Simulation summary

C in No. 227, substitutional oxygen impurity next to a substitutional oxygen impurity, charge -1, spin 1/2, about Cs symmetry, nucleus: C with 4 C at 1.48 to 1.55 Å, 1.48 Å from the atom with the most spin, mean of 2 alike
functional: DFT-HSE06
principal ¹³C hyperfine value (smallest in size): -25.4 MHz
principal ¹³C hyperfine value (middle in size): -28.4 MHz
principal ¹³C hyperfine value (largest in size): -29.2 MHz
core-polarization part of the isotropic ¹³C hyperfine coupling: 3.47 MHz

4H-SiC, boron-on-silicon substitution next to a magnesium-on-silicon substitution, 4H polytype, charge -2, spin 1/2, on the quasi-cubic site of Si and the quasi-cubic site of Si, about C1 symmetry, nucleus: C with 1 B at 1.67 Å, 2 Si at 1.87 to 1.88 Å and 1 Mg at 2.20 Å, with the most spin
functional: DFT-HSE06
principal ¹³C hyperfine value (smallest in size): 3.09 MHz
principal ¹³C hyperfine value (middle in size): 3.67 MHz
principal ¹³C hyperfine value (largest in size): 168 MHz
core-polarization part of the isotropic ¹³C hyperfine coupling: -63.3 MHz